Simulation summary

ScZrBi (space group I4/mmm), neutral Sc vacancy, 30-atom cell; PBEsol; electronic DOS in a window of about ±0.4 eV centered on the Fermi energy 0.933 states/eV per atom
Pd6TaTe (space group No. 123), neutral C at an interstitial site (C_i), supercell of 32 atoms; MS0; electronic DOS in a window of about ±0.4 eV centered on the Fermi energy 0.489 states/eV per atom
GeNb5 (space group No. 65), neutral Ge-site vacancy (VGe), supercell of 24 atoms; PBEsol; electronic DOS in a window of about ±0.4 eV centered on the Fermi energy 0.887 states/eV per atom
L10 RhV, substitutional Cd on the Rh site (Cd_Rh), 1/16 substitution; PBEsol; electronic DOS in a window of about ±0.4 eV centered on the Fermi energy 1.002 states/eV per atom
BNiRh2Y (space group No. 10); r²SCAN; electronic DOS in a window of about ±0.4 eV centered on the Fermi energy 0.140 states/eV per atom
Sc3Cu4Sn2 (space group P31m), Zn substituting for Cu (9-fold site), 1 in 12; WC; electronic DOS in a window of about ±0.4 eV centered on the Fermi energy 0.561 states/eV per atom
N4Ti2Zr (space group No. 63), substitutional Se on the N site (SeN) (next to 2 Ti and 2 Zr), 1/24 substitution; HSE06; electronic DOS in a window of about ±0.4 eV centered on the Fermi energy 0.051 states/eV per atom
CrIr3La2P4 (space group No. 115), neutral Cr antisite on the P site (CrP) (site 1 of 3), supercell of 30 atoms; HSE12s (remark: not the ground state); electronic DOS in a window of about ±0.4 eV centered on the Fermi energy 0.306 states/eV per atom; spin polarization near the Fermi level -6.60 %; total spin magnetic moment of the cell 12.95 Bohr magnetons; largest local magnetic moment (spin contribution) 3.475 Bohr magnetons
GeLa2Ni4Sb3 (space group No. 115); r²SCAN+rVV10; electronic DOS in a window of about ±0.4 eV centered on the Fermi energy 0.508 states/eV per atom
PSnTe2Y4 (space group No. 10), neutral Te-site vacancy (VTe) (site 1 of 2), supercell of 32 atoms; r²SCAN; electronic DOS in a window of about ±0.4 eV centered on the Fermi energy 0.381 states/eV per atom
Sc3WHf3N8 (space group R-3m); r²SCAN; electronic DOS in a window of about ±0.4 eV centered on the Fermi energy 0.288 states/eV per atom
eta-carbide-type Cu3OTi3, substitutional Cd on the Ti site (CdTi), 1/12 substitution; optPBE-vdW; electronic DOS in a window of about ±0.4 eV centered on the Fermi energy 0.861 states/eV per atom
AuBa6Pd2Rh (space group No. 146), neutral Pd-site vacancy (VPd) (next to 6 Ba and 1 Rh), supercell of 30 atoms; HSE06; electronic DOS in a window of about ±0.4 eV centered on the Fermi energy 0.548 states/eV per atom
MoTe8Ti2W (space group No. 187), neutral Te antisite on the W site (TeW), supercell of 48 atoms; r²SCAN+SOC; electronic DOS in a window of about ±0.4 eV centered on the Fermi energy 0.422 states/eV per atom
NiSn4Sb5 (space group Fmmm); PBEsol; electronic DOS in a window of about ±0.4 eV centered on the Fermi energy 0.565 states/eV per atom
ScTe (space group No. 129), neutral Te self-interstitial (Te_i), supercell of 32 atoms; HSE06; electronic DOS in a window of about ±0.4 eV centered on the Fermi energy 0.490 states/eV per atom